Calculated properties

With a mean-field microkinetic model on rev-vdW-DF2 (worse than guessing on published processes), we obtain for thermal atomic layer deposition of WSi2 from WO2Cl2, followed by SiCl4 and then H2, on the Si-terminated (112) surface of tetragonal WSi2 (doses: 10 Pa for 2 s then 100 Pa for 10 s then 100 Pa for 10 s, with 5 s purges) (remark: this model missed its lab check; some by-products' volatility is assumed; saturation is unsure, as dense layers rebuild the surface; no growth of WSi2, with solid SiO2 favoured; that may be false, as this functional puts deposition too far uphill; not yet steady) a net Si GPC at 100 °C of -0.0051 atoms/nm², a net W GPC at 100 °C of 0.011 atoms/nm², a net Si GPC at 300 °C of -0.0052 atoms/nm², a net W GPC at 300 °C of 0.00 atoms/nm², a net Si GPC at 400 °C of -0.0084 atoms/nm² and a net W GPC at 400 °C of 0.00 atoms/nm².

With a mean-field microkinetic model on optB88-vdW//rev-vdW-DF2 (worse than guessing on published processes), we obtain for thermal atomic layer deposition of TiSi2 on the Si-terminated (111) surface of C54-TiSi2 by sequential exposure to TiCl4, SiH4 and H2 (doses: 10 Pa for 2 s then 100 Pa for 10 s then 100 Pa for 10 s, with 5 s purges) (remark: this model missed its lab check; some by-products' volatility is assumed; saturation is unsure, as dense layers rebuild the surface; self-limited growth) a net Si GPC at 300 °C of 4.3 atoms/nm², a net Ti GPC at 300 °C of 2.2 atoms/nm², a net Si GPC at 400 °C of 4.6 atoms/nm² and a net Ti GPC at 400 °C of 2.3 atoms/nm².

Calculations on thermal-mode ALD of TaSi2, step 1 TaI5, step 2 SiH3N(CH3)2, on the Si-terminated TaSi2(10-12) growth surface (doses: 10 Pa for 2 s then 100 Pa for 10 s, with 5 s purges) with a mean-field microkinetic model on rev-vdW-DF2 (worse than guessing on published processes) (remark: this model missed its lab check; growth from the precursor alone may be false; some by-products' volatility is assumed; saturation is unsure, as dense layers rebuild the surface; no growth of TaSi2, with solid C favoured; that may be false, as this functional puts deposition too far uphill; not yet steady; the outcome rests on a by-product's vapour pressure, which is very unsure) yield a net Si GPC at 200 °C of 0.0059 atoms/nm² and a net Ta GPC at 200 °C of 0.00 atoms/nm².